DFT results

Calculations on orthorhombic AuSi4 [Ccce] with GGA-PBE yield an electronic density of states at the Fermi level N(EF) of 0.403 states/eV per atom.

Calculations on orthorhombic In3NPAs [Imm2] with PBEsol+D3(BJ) yield a mean atomic volume of 22 Å³ per atom.

Calculations on Ag3CdNiSe4 [P-43m] with DFT-LDA yield an electronic DOS in a window of about ±0.2 eV centered on the Fermi energy of 0.801 states/eV per atom, an electron spin polarization in an energy window around EF of 0.34 % and a largest atomic spin magnetic moment of 0.254 μB.

With MACE-MPA-0 (machine-learned potential), we obtain for orthorhombic BaMnPbSb [Imm2] an isotropic shear modulus μ (Hill approximation) of 14.83 GPa and a modulus of elasticity (Hill average) of 39.07 GPa.

Calculations on Hf3NbO8 [P-4m2] (+2% biaxial strain in the (001) plane) with PW91 (remark: doubtful: it includes the strain energy of another functional's geometry) yield an elastic strain energy of 16.25 meV atom⁻¹.

With PET-OMAD-S (machine-learned potential), we obtain for YSc6InN8 [Cmmm] (+1.5% biaxial strain in the (001) plane) a mean atomic volume of 12 Å³ per atom.

With PET-OMAD-S (machine-learned potential), we obtain for trigonal Cd2Zn2S3Se [P3m1] (-3% isotropic strain within the (0001) plane) (remark: without LO-TO splitting) an ω_max(Γ) of 342 1/cm.

Calculations on WC-type TaC [P-6m2] with GGA-PBEsol yield a frequency of the lowest Γ-point optical mode (negative values denote imaginary frequencies) of 504.4 1/cm.

Calculations on rhombohedral CoZrO3 [R3c] with SevenNet-0 (machine-learned potential) yield a frequency of the lowest Γ-point optical mode (negative values denote imaginary frequencies) of 106.0 1/cm.

Calculations on orthorhombic InGa3AlSb5 [Imm2] (-2.4% isotropic strain within the (001) plane) with GGA-PBE yield a mean atomic volume of 31 Å³ per atom.

Calculations on Na4Mn4PAs3 [P4mm] (+0.8% biaxial strain in the (100) plane) with GGA-PBEsol yield a net spin moment of 0.0 Bohr magnetons per atom.

With LAK, we obtain for AgInPCl [P3m1] a calculated minimum direct band gap of 1.524 eV.

Calculations on monoclinic Ga2Al5As7 [C2] (ordering with C2 symmetry, 52% of pairs unlike) with MACE-MPA-0+D3(BJ) (machine-learned potential) yield an energy difference ΔE with respect to the C2 arrangement having 48% dissimilar-atom pairs of 0.623 meV atom⁻¹.

With rev-vdW-DF2, we obtain for rhombohedral Mn2P2S3Se3 [R3] (-0.5% isotropic strain within the (0001) plane) a mean atomic volume of 21 Å³ per atom.

Calculations on 27R-silicon carbide (+3% isotropic strain within the (0001) plane) with r²SCAN yield an εzz (z normal to the (0001) plane) of -0.477 %.

Calculations on Ga4PN3 [P-43m] with PET-MAD-S 1.6 (machine-learned potential) yield a mean atomic volume of 13 Å³ per atom.